Simulation summary

compound, space group, system, theory, remark, result
HfO2, Pca21, "La on Hf's site next to Mg on Hf's site, charge 0, spin 1/2, about C1 symmetry, nucleus: O with 2 Hf at 2.03 Å and 1 La at 2.37 Å, 2.54 Å from the atom with the most spin", r2SCAN on HSE06 geometries, the electron may be partly the host's own; in a test radical the isotropic part was over 25% off the all-electron value, ¹⁷O hyperfine coupling (A_xx + A_yy + A_zz)/3 -18.1 MHz; anisotropic ¹⁷O hyperfine coupling constant b (A∥ = a + 2b) -17.2 MHz
sapphire (aluminum(III) oxide), -, "Ag at an interstitial site, charge +2, spin 1/2, about Ci symmetry, nucleus: O with 4 Al at 1.89 to 2.13 Å and 1 Ag at 2.18 Å, 2.18 Å from the atom with the most spin, mean of 2 alike", DD-PBE0 on HSE06 geometries, -, ¹⁷O hyperfine coupling (A_xx + A_yy + A_zz)/3 7.60 MHz; anisotropic ¹⁷O hyperfine coupling constant b (A∥ = a + 2b) 0.45 MHz; e²qQ/h for ¹⁷O 2.06 MHz; spin density integrated over the atom's Voronoi cell -0.009 electrons